DFT results

gaseous B2(OH)4, name: tetrahydroxydiboron | ωB97X-D3(BJ) | Hirshfeld charge per OH group: -0.09 e | q_Hirshfeld per B atom: 0.18 e
gaseous H2SO4⁺, doublet, cation of: sulfuric acid | ωB97X-D3(BJ) | Hirshfeld charge per OH group: 0.21 e | S Hirshfeld charge: 0.68 e | Hirshfeld charge on each O atom that bears no H: -0.05 e | Hirshfeld Nα − Nβ for each OH group: 0.01 | unpaired spin population on sulfur from Hirshfeld analysis: 0.01 | Hirshfeld spin population on each O atom that bears no H: 0.49
gaseous H3PO4, name: phosphoric acid | ωB97X-D3(BJ) | Hirshfeld charge per OH group: -0.03 e | P Hirshfeld charge: 0.53 e | Hirshfeld atomic charge of the O with no bonds to H: -0.44 e